Relaxed structures from a DFT study of these cases:
- a regular Si-Si bond with added H and NH2 near the interface of nitrided SiO2 on Si(001)
- a regular Si-Si bond near the interface of nitrided SiO2 on Si(001)

They can include metastable forms and reference structures, such as a clean host or a free molecule. Learned potentials proposed many of the starting structures, and made any amorphous part.

A periodic cell (H8N10O79Si169), relaxed in r2SCAN:
266
Lattice="12.1738 0 0 0 12.1738 0 0.1774 0.0424 29.7856" pbc="T T T"
O 0.754 5.771 0.131
O 4.865 9.851 0.171
O 7.221 2.593 0.301
Si 10.703 11.723 0.341
Si 1.616 0.288 0.373
Si 4.043 5.388 0.549
Si 8.77 3.05 0.554
O 1.3 3.412 0.639
Si 10.779 7.881 0.599
Si 6.363 10.367 0.613
Si 5.788 1.915 0.663
Si 8.498 6.997 0.729
Si 3.421 9.28 0.727
Si 0.084 6.34 1.559
Si 9.799 1.264 1.734
Si 1.419 2.212 1.747
Si 10.951 9.877 1.811
Si 4.863 3.668 1.897
Si 8.621 4.966 1.883
Si 3.765 7.292 1.876
Si 7.355 8.647 1.901
Si 6.11 0.04 2.002
Si 2.424 10.939 1.97
Si 11.65 1.848 3.099
Si 10.568 5.442 3.088
Si 1.847 6.759 3.123
Si 8.034 0.622 3.214
Si 3.088 2.977 3.247
Si 6.746 4.328 3.193
Si 5.565 7.922 3.241
Si 9.171 9.289 3.244
Si 0.601 10.306 3.247
Si 4.247 11.648 3.299
Si 9.864 7.331 4.44
Si 0.043 0.033 4.527
Si 7.387 2.48 4.529
Si 11.064 3.653 4.521
Si 2.439 4.888 4.484
Si 6.157 6.11 4.597
Si 1.258 8.51 4.585
Si 4.905 9.766 4.566
Si 3.711 1.256 4.684
Si 8.585 11.034 4.655
Si 1.846 0.633 5.945
Si 5.584 1.869 5.944
Si 9.215 3.085 5.886
Si 0.671 4.284 5.91
Si 4.279 5.496 5.878
Si 8.036 6.727 5.864
Si 11.606 7.925 5.914
Si 3.093 9.141 5.923
Si 6.729 10.388 5.935
Si 10.435 11.621 5.954
Si 7.385 8.543 7.244
Si 6.148 0.033 7.303
Si 9.812 1.275 7.282
Si 1.27 2.476 7.291
Si 4.928 3.698 7.272
Si 8.608 4.912 7.257
Si 0.049 6.108 7.27
Si 3.7 7.311 7.272
Si 11.025 9.763 7.279
Si 2.483 10.972 7.274
Si 7.992 0.637 8.632
Si 3.107 3.075 8.639
Si 6.761 4.323 8.619
Si 10.413 5.519 8.641
Si 1.872 6.715 8.636
Si 5.551 7.928 8.605
Si 9.188 9.162 8.629
Si 0.678 10.361 8.638
Si 4.307 11.59 8.635
Si 11.624 1.879 8.652
Si 0.067 0.025 9.976
Si 3.691 1.238 9.989
Si 7.375 2.475 9.957
Si 11.033 3.711 10.002
Si 2.506 4.906 10.007
Si 6.156 6.138 10.009
Si 9.79 7.342 10.003
Si 1.277 8.542 10.002
Si 4.929 9.75 9.976
Si 8.587 10.982 9.995
Si 5.54 1.857 11.293
Si 9.193 3.108 11.321
Si 6.747 10.37 11.34
Si 10.43 11.585 11.333
Si 1.873 0.618 11.364
Si 0.691 4.284 11.371
Si 4.321 5.558 11.376
Si 7.973 6.741 11.389
Si 11.615 7.962 11.355
Si 3.111 9.133 11.357
Si 9.844 1.275 12.624
Si 4.968 3.691 12.637
Si 6.113 0.036 12.659
Si 1.293 2.441 12.738
Si 8.576 4.892 12.731
Si 0.082 6.138 12.684
Si 10.999 9.779 12.738
Si 2.466 10.939 12.711
Si 3.724 7.373 12.806
Si 7.354 8.575 12.75
Si 7.99 0.705 13.899
Si 3.196 3.054 14.005
Si 10.451 5.508 14.018
Si 4.285 11.568 14.038
Si 11.62 1.811 14.08
Si 6.725 4.273 14.074
Si 1.849 6.729 14.121
Si 9.172 9.209 14.113
Si 0.664 10.296 14.118
Si 5.568 7.994 14.186
Si 8.517 11.154 15.339
Si 3.769 1.237 15.383
Si 7.376 2.421 15.364
Si 11.062 3.709 15.392
Si 2.556 4.845 15.351
Si 9.79 7.297 15.362
Si 6.156 6.068 15.475
Si 12.247 12.116 15.456
Si 1.194 8.497 15.582
Si 4.958 9.888 15.55
H 8.614 4.843 16.413
Si 5.759 1.293 16.645
Si 9.097 3.379 16.631
Si 1.857 0.893 16.704
Si 0.884 3.893 16.655
Si 4.183 5.83 16.728
Si 7.945 6.909 16.713
Si 6.601 11.219 16.721
Si 10.255 11.911 16.724
Si 3.187 8.893 16.801
Si 11.396 8.026 16.881
H 10.843 9.404 16.915
O 3.702 7.36 17.039
O 7.275 8.458 17.01
H 11.2 1.831 17.1
N 10.261 1.469 17.24
O 1.295 2.376 17.2
H 5.567 1.854 18.01
O 0.729 4.863 17.955
O 2.283 12.152 18.003
H 10.147 1.469 18.247
O 4.232 5.167 18.226
O 8.84 3.468 18.273
N 9.934 11.138 18.268
N 3.008 9.494 18.443
O 0.405 10.427 18.428
N 7.153 10.771 18.38
Si 7.034 9.049 18.511
Si 1.945 10.79 18.826
Si 8.388 6.62 19.009
O 5.551 8.679 19.011
Si 8.462 11.609 19.106
O 8.264 1.08 19.229
Si 11.176 7.41 19.259
Si 11.193 10.487 19.265
O 8.099 8.211 19.43
Si 0.83 5.175 19.536
O 7.143 5.728 19.523
Si 8.31 2.689 19.578
Si 4.06 8.723 19.605
Si 3.792 5.583 19.739
N 9.934 6.157 19.676
O 0.414 6.737 19.743
O 6.828 3.185 20.048
O 3.667 7.186 19.951
O 2.333 4.94 20.076
N 10.969 8.946 20.103
O 11.863 4.279 20.265
O 1.972 11.043 20.421
O 11.298 11.664 20.403
Si 6.516 4.695 20.587
O 8.717 11.148 20.644
Si 10.351 4.746 20.699
O 4.923 4.933 20.703
N 9.377 3.248 20.839
O 4.049 9.614 20.967
Si 10.059 11.634 21.454
Si 2.925 10.574 21.641
Si 10.737 8.956 21.835
O 7.333 5.013 21.955
O 9.819 0.853 22.143
O 10.498 5.3 22.238
O 9.436 8.125 22.301
O 3.488 11.936 22.3
Si 9.314 2.364 22.354
O 10.465 10.447 22.444
O 12.048 8.44 22.635
O 2.167 9.706 22.761
O 5.85 0.495 23.105
O 7.85 2.227 23.074
O 10.397 2.977 23.369
Si 7.036 5.646 23.409
Si 10.996 4.464 23.537
O 5.441 5.509 23.488
Si 4.307 0.311 23.567
O 0.431 4.42 23.605
O 7.4 7.216 23.577
Si 0.967 9.099 23.636
Si 8.726 8.139 23.769
Si 6.985 1.214 24.016
O 2.894 5.239 24.02
O 3.854 1.767 24.158
O 8.395 9.636 24.323
O 7.921 0.059 24.596
O 7.792 4.778 24.551
O 1.47 7.915 24.615
O 0.384 10.27 24.575
Si 1.569 4.631 24.721
Si 4.366 5.422 24.659
H 9.617 7.494 24.726
O 4.14 11.389 24.748
O 10.378 5.03 24.915
O 10.298 11.437 25.09
Si 8.743 10.981 25.17
O 6.179 1.944 25.26
Si 4.621 2.449 25.447
O 4.654 4.071 25.507
O 4.517 6.78 25.524
O 1.875 3.285 25.554
Si 8.981 4.635 25.647
Si 11.675 10.917 25.748
O 1.077 5.644 25.858
O 5.358 9.384 25.892
Si 0.909 7.22 25.966
Si 4.351 10.642 26.149
O 11.513 7.46 26.218
O 9.055 3.135 26.252
Si 5.27 7.86 26.473
O 0.365 12.06 26.489
O 2.973 9.987 26.719
O 8.378 10.748 26.724
O 6.752 7.36 26.796
N 3.764 2.034 26.903
O 8.728 5.648 26.86
O 11.273 9.89 26.923
Si 2.287 2.929 27.082
O 1.712 7.747 27.251
O 9.228 8.194 27.264
Si 10.825 8.408 27.327
O 4.849 11.736 27.254
O 10.796 1.48 27.476
Si 8.158 7.008 27.49
Si 9.395 2.261 27.583
Si 2.871 8.726 27.744
Si 12.245 0.844 27.767
N 8.232 1.044 27.849
H 7.266 1.34 27.78
O 1.148 2.027 27.75
O 4.309 7.959 27.779
O 2.345 4.248 28.048
Si 4.208 0.837 28.051
Si 8.445 11.547 28.131
O 9.542 3.31 28.829
O 11.362 8.084 28.802
O 9.862 11.328 28.909
O 2.947 0.405 28.974
O 5.348 1.475 29.008
O 7.292 10.856 29.029
O 7.937 6.793 29.062
H 5.127 5.63 29.173
O 2.559 9.184 29.248
N 0.214 0.105 29.348
Si 2.1 4.704 29.604

A periodic cell (H8N10O79Si169, charge +2), relaxed in r2SCAN:
266
Lattice="12.1738 0 0 0 12.1738 0 0.1774 0.0424 29.7856" pbc="T T T"
O 0.751 5.763 0.134
O 4.859 9.843 0.175
O 7.22 2.577 0.319
Si 10.696 11.722 0.325
Si 1.611 0.277 0.356
Si 8.767 3.046 0.544
Si 4.038 5.381 0.536
O 1.302 3.402 0.636
Si 10.774 7.88 0.587
Si 6.357 10.364 0.597
Si 5.781 1.905 0.652
Si 8.491 6.993 0.717
Si 3.41 9.273 0.71
Si 0.082 6.34 1.552
Si 9.799 1.26 1.739
Si 1.418 2.206 1.744
Si 10.94 9.874 1.811
Si 4.861 3.667 1.897
Si 8.616 4.962 1.887
Si 3.759 7.283 1.873
Si 7.35 8.641 1.901
Si 6.102 0.032 2.007
Si 2.417 10.933 1.968
Si 11.651 1.839 3.097
Si 10.566 5.436 3.084
Si 1.842 6.754 3.12
Si 8.03 0.612 3.208
Si 3.09 2.967 3.243
Si 6.745 4.317 3.189
Si 5.558 7.915 3.234
Si 9.165 9.281 3.241
Si 0.593 10.303 3.241
Si 4.241 11.634 3.296
Si 9.862 7.32 4.446
Si 0.039 0.027 4.534
Si 7.382 2.473 4.534
Si 11.067 3.648 4.523
Si 2.439 4.884 4.486
Si 6.155 6.103 4.596
Si 1.256 8.503 4.586
Si 4.901 9.753 4.572
Si 3.704 1.247 4.687
Si 8.578 11.026 4.66
Si 5.581 1.852 5.944
Si 9.216 3.073 5.882
Si 0.674 4.273 5.911
Si 4.28 5.486 5.877
Si 8.032 6.715 5.864
Si 11.608 7.915 5.917
Si 3.09 9.13 5.926
Si 6.725 10.376 5.937
Si 1.844 0.618 5.951
Si 10.433 11.607 5.955
Si 7.382 8.53 7.25
Si 6.142 0.02 7.308
Si 9.809 1.264 7.283
Si 1.272 2.464 7.296
Si 4.923 3.686 7.274
Si 8.608 4.901 7.257
Si 0.057 6.096 7.276
Si 3.7 7.299 7.279
Si 11.024 9.749 7.284
Si 2.478 10.956 7.286
Si 7.989 0.62 8.63
Si 3.106 3.064 8.648
Si 6.759 4.303 8.613
Si 10.414 5.505 8.639
Si 1.88 6.699 8.646
Si 5.55 7.914 8.612
Si 9.19 9.144 8.629
Si 0.678 10.335 8.65
Si 4.307 11.577 8.644
Si 11.625 1.862 8.651
Si 3.693 1.225 10.001
Si 7.374 2.46 9.954
Si 11.034 3.697 9.998
Si 2.514 4.89 10.024
Si 6.154 6.118 10.008
Si 9.793 7.327 10.003
Si 1.273 8.513 10.021
Si 4.916 9.736 9.987
Si 8.585 10.965 9.99
Si 0.066 12.182 9.973
Si 5.551 1.845 11.308
Si 9.193 3.087 11.313
Si 6.754 10.345 11.338
Si 10.432 11.563 11.326
Si 1.87 0.6 11.368
Si 0.681 4.275 11.377
Si 4.331 5.54 11.395
Si 7.975 6.716 11.375
Si 11.611 7.923 11.374
Si 3.104 9.119 11.376
Si 9.839 1.253 12.608
Si 1.302 2.438 12.723
Si 4.994 3.67 12.668
Si 8.575 4.871 12.718
Si 12.233 6.101 12.728
Si 7.336 8.539 12.736
Si 10.998 9.756 12.729
Si 2.441 10.929 12.727
Si 6.107 12.177 12.656
Si 3.72 7.354 12.816
Si 8.008 0.655 13.907
Si 3.194 3.045 14.008
Si 4.283 11.546 14.034
Si 11.616 1.81 14.065
Si 6.77 4.266 14.109
Si 10.406 5.452 14.066
Si 1.836 6.733 14.128
Si 9.178 9.144 14.075
Si 0.629 10.303 14.145
Si 5.568 7.972 14.194
Si 2.568 4.853 15.337
Si 8.542 11.061 15.31
Si 3.794 1.227 15.365
Si 7.44 2.394 15.378
Si 11.052 3.654 15.438
Si 9.79 7.275 15.379
Si 6.165 6.05 15.504
Si 4.96 9.873 15.546
Si 12.21 12.159 15.46
Si 1.183 8.504 15.592
H 8.966 0.933 16.544
Si 5.789 1.283 16.63
Si 1.882 0.891 16.693
Si 0.915 3.904 16.654
Si 4.177 5.825 16.747
Si 7.927 6.97 16.73
Si 6.62 11.203 16.703
Si 9.419 2.648 16.832
Si 3.179 8.893 16.805
Si 10.239 12.084 16.826
Si 11.387 8.04 16.888
H 10.808 9.41 16.908
O 3.702 7.36 17.025
O 7.252 8.489 17.02
O 1.356 2.39 17.194
H 11.687 1.899 17.614
N 10.722 1.583 17.713
O 0.748 4.872 17.945
H 5.579 1.833 17.996
O 2.278 12.147 17.99
O 8.757 3.396 18.149
O 4.206 5.167 18.24
N 9.886 11.175 18.263
N 2.978 9.491 18.439
O 0.371 10.463 18.404
N 7.121 10.783 18.38
Si 7.001 9.067 18.535
H 10.578 1.476 18.717
Si 1.918 10.791 18.823
Si 8.372 6.641 19.025
O 5.519 8.681 19.008
Si 8.418 11.627 19.118
O 8.238 1.097 19.222
Si 11.164 7.425 19.255
Si 11.16 10.501 19.251
O 8.073 8.229 19.439
Si 0.819 5.184 19.535
O 7.131 5.736 19.511
Si 8.267 2.708 19.553
Si 4.029 8.731 19.613
N 9.919 6.173 19.662
O 0.397 6.745 19.735
Si 3.768 5.592 19.756
O 3.634 7.195 19.95
O 6.795 3.213 20.018
O 2.312 4.943 20.09
N 10.946 8.965 20.087
O 11.837 4.28 20.226
O 1.938 11.042 20.414
O 11.258 11.693 20.373
Si 6.497 4.716 20.59
O 8.683 11.158 20.647
Si 10.337 4.763 20.685
O 4.908 4.957 20.714
N 9.352 3.271 20.791
O 4.026 9.633 20.961
Si 10.032 11.651 21.446
Si 2.898 10.586 21.642
Si 10.72 8.972 21.829
O 7.326 5.026 21.947
O 9.799 0.883 22.105
O 10.497 5.316 22.215
Si 9.279 2.386 22.325
O 9.414 8.147 22.286
O 3.458 11.95 22.292
O 10.459 10.469 22.429
O 12.032 8.449 22.615
O 2.148 9.708 22.755
O 7.814 2.239 23.033
O 5.828 0.495 23.092
O 10.361 3.001 23.335
Si 7.023 5.653 23.409
Si 10.985 4.476 23.522
O 5.429 5.509 23.482
Si 4.286 0.317 23.559
O 0.417 4.415 23.592
O 7.389 7.222 23.572
Si 0.948 9.098 23.629
Si 8.709 8.155 23.759
Si 6.965 1.223 23.993
O 2.879 5.238 24.014
O 3.839 1.774 24.152
O 8.376 9.653 24.306
O 7.782 4.78 24.543
O 7.92 0.081 24.571
O 1.445 7.909 24.602
O 0.362 10.266 24.568
Si 1.554 4.629 24.712
Si 4.352 5.425 24.652
H 9.609 7.516 24.712
O 4.122 11.392 24.738
O 10.367 5.044 24.897
O 10.284 11.446 25.084
O 6.17 1.951 25.244
Si 8.727 10.997 25.154
Si 4.612 2.455 25.436
O 1.858 3.283 25.548
O 4.64 4.076 25.505
O 4.505 6.782 25.516
Si 8.975 4.645 25.636
Si 11.659 10.919 25.74
O 1.055 5.639 25.848
O 5.344 9.385 25.883
Si 0.89 7.216 25.957
Si 4.337 10.643 26.136
O 9.058 3.144 26.242
O 11.495 7.461 26.216
Si 5.257 7.861 26.464
O 0.355 12.06 26.481
O 2.959 9.991 26.713
O 8.355 10.76 26.709
O 6.738 7.363 26.798
N 3.758 2.035 26.897
O 8.723 5.656 26.851
O 11.254 9.897 26.921
Si 2.279 2.928 27.071
O 1.697 7.746 27.241
O 4.841 11.734 27.245
O 9.213 8.203 27.276
Si 10.811 8.413 27.32
O 10.793 1.487 27.485
Si 8.146 7.01 27.483
Si 9.391 2.268 27.569
H 7.262 1.341 27.695
Si 2.856 8.724 27.729
Si 12.241 0.845 27.754
N 8.223 1.054 27.834
O 1.151 2.022 27.755
O 4.296 7.96 27.773
Si 4.201 0.835 28.036
O 2.335 4.247 28.04
Si 8.431 11.557 28.113
O 9.531 3.313 28.825
O 11.357 8.093 28.798
O 9.845 11.341 28.904
O 2.945 0.396 28.971
O 5.337 1.47 29.006
O 7.284 10.863 29.023
O 7.928 6.781 29.059
H 5.135 5.628 29.172
O 2.547 9.18 29.24
N 0.208 0.1 29.343
Si 2.094 4.696 29.592

A periodic cell (H8N10O79Si169, charge +2), relaxed in r2SCAN:
266
Lattice="12.1738 0 0 0 12.1738 0 0.1774 0.0424 29.7856" pbc="T T T"
O 0.748 5.77 0.131
O 4.863 9.845 0.168
O 7.216 2.592 0.304
Si 10.697 11.721 0.335
Si 1.61 0.288 0.368
Si 4.038 5.385 0.544
Si 8.765 3.049 0.551
O 1.296 3.41 0.635
Si 10.77 7.88 0.596
Si 6.36 10.364 0.609
Si 5.782 1.913 0.664
Si 8.49 6.995 0.728
Si 3.418 9.277 0.723
Si 0.078 6.34 1.555
Si 9.792 1.261 1.73
Si 1.413 2.211 1.742
Si 10.943 9.875 1.81
Si 4.855 3.667 1.895
Si 8.614 4.963 1.882
Si 3.759 7.289 1.872
Si 7.35 8.643 1.901
Si 6.103 0.036 2
Si 2.418 10.935 1.965
Si 11.644 1.844 3.094
Si 10.562 5.439 3.085
Si 1.842 6.756 3.12
Si 8.027 0.617 3.21
Si 3.081 2.972 3.244
Si 6.739 4.323 3.191
Si 5.559 7.917 3.238
Si 9.165 9.284 3.243
Si 0.595 10.302 3.243
Si 4.24 11.641 3.295
Si 9.858 7.326 4.438
Si 0.035 0.028 4.522
Si 7.379 2.474 4.525
Si 11.056 3.648 4.516
Si 2.431 4.884 4.479
Si 6.15 6.104 4.594
Si 1.251 8.506 4.582
Si 4.897 9.759 4.562
Si 3.702 1.249 4.679
Si 8.576 11.029 4.654
Si 1.837 0.625 5.941
Si 5.575 1.861 5.94
Si 9.207 3.078 5.88
Si 0.663 4.277 5.905
Si 4.271 5.488 5.873
Si 8.029 6.721 5.859
Si 11.601 7.918 5.913
Si 3.085 9.135 5.921
Si 6.719 10.382 5.933
Si 10.429 11.614 5.95
Si 7.376 8.534 7.24
Si 6.134 0.025 7.301
Si 9.803 1.268 7.276
Si 1.262 2.47 7.284
Si 4.917 3.69 7.267
Si 8.6 4.904 7.25
Si 0.046 6.099 7.269
Si 3.689 7.301 7.268
Si 11.019 9.755 7.276
Si 2.474 10.964 7.272
Si 7.981 0.628 8.624
Si 11.617 1.87 8.644
Si 3.096 3.069 8.637
Si 6.752 4.313 8.61
Si 10.406 5.51 8.633
Si 1.868 6.703 8.641
Si 5.539 7.917 8.598
Si 9.18 9.154 8.623
Si 0.672 10.348 8.638
Si 4.293 11.585 8.638
Si 7.362 2.464 9.947
Si 0.06 0.017 9.967
Si 3.675 1.237 9.993
Si 11.027 3.702 9.993
Si 2.503 4.893 10.017
Si 6.143 6.126 9.999
Si 9.782 7.332 9.995
Si 1.27 8.528 10.007
Si 4.911 9.736 9.968
Si 8.573 10.973 9.988
Si 5.531 1.85 11.292
Si 9.184 3.096 11.303
Si 6.731 10.351 11.326
Si 10.422 11.574 11.318
Si 1.854 0.609 11.369
Si 0.676 4.276 11.373
Si 4.325 5.542 11.387
Si 7.959 6.734 11.37
Si 11.602 7.949 11.354
Si 3.103 9.118 11.364
Si 9.832 1.266 12.607
Si 6.077 12.184 12.64
Si 1.282 2.44 12.745
Si 4.971 3.673 12.66
Si 8.564 4.881 12.704
Si 12.247 6.129 12.693
Si 7.337 8.557 12.737
Si 10.991 9.775 12.728
Si 2.453 10.931 12.711
Si 3.718 7.354 12.813
Si 7.974 0.654 13.851
Si 3.186 3.047 14.014
Si 10.407 5.523 14.004
Si 4.267 11.556 14.046
Si 11.588 1.802 14.086
Si 6.751 4.275 14.09
Si 1.839 6.721 14.127
Si 9.157 9.198 14.085
Si 0.65 10.288 14.112
Si 5.568 7.982 14.19
Si 7.32 2.345 15.331
Si 8.469 11.121 15.328
Si 3.741 1.229 15.392
Si 11.063 3.76 15.394
Si 2.545 4.835 15.359
Si 9.798 7.316 15.361
Si 6.157 6.054 15.503
Si 12.242 12.109 15.462
Si 1.195 8.498 15.578
Si 4.938 9.872 15.554
Si 9.266 2.811 16.52
Si 1.839 0.887 16.727
Si 5.723 1.258 16.67
Si 0.886 3.892 16.687
Si 4.166 5.824 16.742
Si 7.948 6.981 16.707
Si 6.572 11.194 16.739
Si 10.244 11.785 16.689
Si 3.172 8.889 16.81
Si 11.409 8.034 16.882
H 10.845 9.415 16.899
O 3.688 7.355 17.043
O 7.28 8.487 17.047
O 1.221 2.355 17.224
N 10.234 1.461 17.29
H 11.216 1.75 17.267
H 5.587 1.862 18.023
O 0.732 4.861 17.98
O 2.271 12.16 18.026
O 8.623 3.436 18.147
H 8.071 4.247 18.086
O 4.225 5.169 18.242
H 10.011 1.352 18.278
N 9.927 11.132 18.276
N 2.987 9.496 18.446
O 0.394 10.435 18.424
N 7.131 10.76 18.411
Si 6.992 9.043 18.557
Si 1.934 10.792 18.844
Si 8.412 6.634 19.019
O 5.511 8.653 19.008
Si 8.453 11.571 19.12
O 8.285 1.081 19.197
Si 11.2 7.423 19.262
Si 11.198 10.48 19.282
O 7.253 5.543 19.399
O 8.027 8.173 19.489
Si 0.839 5.174 19.564
Si 4.023 8.732 19.621
Si 8.246 2.633 19.674
Si 3.779 5.601 19.75
N 9.949 6.158 19.666
O 0.424 6.738 19.756
O 3.621 7.196 19.958
O 6.781 3.15 20.097
O 2.339 4.927 20.098
N 10.961 8.946 20.108
O 11.86 4.279 20.275
O 1.95 11.033 20.435
O 11.285 11.677 20.393
Si 6.526 4.704 20.601
Si 10.363 4.769 20.717
O 4.954 4.998 20.692
O 8.71 11.158 20.658
N 9.374 3.253 20.801
O 4.044 9.634 20.965
Si 10.064 11.636 21.467
Si 2.918 10.586 21.661
O 7.367 5.093 21.916
Si 10.742 8.952 21.856
O 9.823 0.872 22.113
O 10.486 5.308 22.246
O 9.432 8.132 22.305
O 3.482 11.954 22.296
Si 9.316 2.369 22.369
O 10.476 10.451 22.445
O 12.061 8.44 22.627
O 2.174 9.699 22.767
O 7.84 2.241 23.04
O 5.846 0.51 23.092
O 10.413 2.992 23.343
Si 7.048 5.665 23.413
O 5.46 5.474 23.467
Si 4.303 0.324 23.57
O 0.443 4.437 23.589
Si 11.013 4.478 23.552
O 7.391 7.236 23.581
Si 0.972 9.1 23.649
Si 8.718 8.159 23.781
Si 6.977 1.226 24.011
O 2.906 5.24 24.001
O 3.856 1.781 24.155
O 8.393 9.661 24.307
O 7.828 4.778 24.514
O 7.941 0.085 24.566
Si 4.378 5.425 24.645
O 1.463 7.915 24.621
O 0.376 10.28 24.56
Si 1.584 4.637 24.715
H 9.614 7.509 24.729
O 4.14 11.394 24.738
O 10.392 5.027 24.925
O 10.3 11.449 25.078
O 6.182 1.961 25.248
Si 8.744 11.002 25.168
Si 4.619 2.461 25.451
O 1.882 3.288 25.543
O 4.66 4.083 25.507
O 4.54 6.796 25.477
Si 8.987 4.636 25.652
Si 11.673 10.923 25.746
O 1.083 5.645 25.848
O 5.36 9.395 25.884
Si 0.901 7.218 25.974
Si 4.347 10.647 26.145
O 9.054 3.133 26.243
O 11.503 7.45 26.22
Si 5.27 7.868 26.457
O 0.365 12.061 26.487
O 2.969 9.986 26.706
O 8.369 10.765 26.714
O 8.715 5.653 26.849
O 6.75 7.365 26.785
N 3.764 2.041 26.901
O 11.265 9.885 26.906
Si 2.282 2.934 27.078
O 4.842 11.743 27.246
O 1.7 7.752 27.255
O 9.219 8.199 27.256
Si 10.817 8.407 27.325
O 10.789 1.478 27.467
Si 8.149 7.014 27.489
Si 9.39 2.26 27.583
O 1.141 2.032 27.739
Si 2.867 8.727 27.736
Si 12.24 0.846 27.763
H 7.259 1.35 27.815
O 4.299 7.949 27.755
N 8.225 1.048 27.852
O 2.336 4.253 28.041
Si 4.203 0.842 28.05
Si 8.439 11.551 28.13
O 9.534 3.313 28.825
O 11.352 8.092 28.801
O 9.859 11.325 28.901
O 2.94 0.411 28.97
O 5.346 1.474 29.007
O 7.288 10.853 29.025
O 7.932 6.792 29.059
H 5.128 5.628 29.173
O 2.562 9.185 29.24
N 0.208 0.107 29.344
Si 2.094 4.704 29.6
